amorphous InGaZnO4 quenched at 3 K/ps, O atom (bonded to 1 In, 1 Ga and 2 Zn at 1.92 to 2.31 Å), quenched, defect-free, sample ID 2
functional: LAK on r2SCAN geometries
remark: such values missed their lab check; a learned potential made the glass
NQCC C_Q for ¹⁷O: 1.66 MHz

amorphous In-Ga-Zn-O (In:Ga:Zn = 1:3:6), O atom (bonded to 2 In and 2 Zn; to 2 In and 1 Zn without the defect; 3.67 Å from the defect) at an O vacancy holding one H (charge -1; as H on metal; the missing O was bonded to 1 In, 1 Ga and 1 Zn; nearest metals Ga at 2.1 Å, Zn at 2.3 Å, Zn at 3.1 Å, In at 3.4 Å and Zn at 3.5 Å)
functional: HSE06 on r2SCAN geometries
remark: such values missed their lab check; a learned potential made the glass; it may ionize in a larger cell; metals trap two of the electrons, and in HSE06 such forms are almost never as stable as charge +1; the sign means little, as η is near 1
NQCC C_Q for ¹⁷O: -2.42 MHz

amorphous In-Ga-Zn-O (In:Ga:Zn = 1:3:2), O atom (bonded to 3 Ga at 1.87 to 2.04 Å), quenched, defect-free, sample ID 2
functional: HSE06 on r2SCAN geometries
remark: such values missed their lab check; a learned potential made the glass
NQCC C_Q for ¹⁷O: 4.65 MHz

a-InZnO (In:Zn = 1:2), O atom (bonded to 2 In and 2 Zn at 2.00 to 2.33 Å), quenched, defect-free, sample ID 1
functional: HSE06 on r2SCAN geometries
remark: such values missed their lab check; a learned potential made the glass
NQCC C_Q for ¹⁷O: 2.52 MHz

a-InGaO (In:Ga = 3:1), O atom (bonded to 4 In; 3.26 Å from the defect) at interstitial H (charge +1; as a hydroxyl; nearest metals In at 2.6 Å, In at 2.6 Å, Ga at 2.8 Å, In at 2.8 Å and In at 3.2 Å)
functional: LAK on r2SCAN geometries
remark: such values missed their lab check; a learned potential made the glass; includes a lasting rearrangement of the glass
NQCC C_Q for ¹⁷O: 2.02 MHz

a-InZnO (In:Zn = 2:1), O atom (bonded to 3 In; 3.14 Å from the defect) at interstitial H (charge +1; as a hydroxyl; nearest metals In at 2.6 Å, Zn at 2.6 Å, In at 2.7 Å, In at 3.1 Å and In at 3.2 Å)
functional: LAK on r2SCAN geometries
remark: such values missed their lab check; a learned potential made the glass; includes a lasting rearrangement of the glass
NQCC C_Q for ¹⁷O: -4.16 MHz

amorphous In-Ga-Zn-O (In:Ga:Zn = 3:1:1), O atom (bonded to 4 In at 2.14 to 2.21 Å), quenched, defect-free, sample ID 1
functional: LAK on r2SCAN geometries
remark: such values missed their lab check; a learned potential made the glass
NQCC C_Q for ¹⁷O: 1.11 MHz

amorphous In-Zn oxide (In:Zn = 1:1), O atom (bonded to 1 In and 3 Zn; 3.34 Å from the defect) at interstitial H (charge -1; as H on metal; nearest metals Zn at 1.7 Å, Zn at 1.8 Å, In at 2.2 Å, Zn at 3.3 Å and Zn at 3.3 Å)
functional: LAK on r2SCAN geometries
remark: such values missed their lab check; a learned potential made the glass; usually not the lowest form at this charge; includes a lasting rearrangement of the glass
NQCC C_Q for ¹⁷O: -2.12 MHz